Simulation summary

## monoclinic HfO2 [P21/c], F on O's site next to Sn on Hf's site, charge 0, spin 1/2, on the O site with 3 Hf at a mean 2.08 Å, about C1 symmetry, nucleus: Hf with 7 O at 2.01 to 2.29 Å, 3.84 Å from the atom with the most spin
r2SCAN on HSE06 geometries results
remark: this charge is never the stable one; the isotropic part lacks core polarization
isotropic ¹⁷⁷Hf hyperfine coupling a: 6.67 MHz
axial ¹⁷⁷Hf hyperfine coupling b (A∥ = a + 2b): 0.50 MHz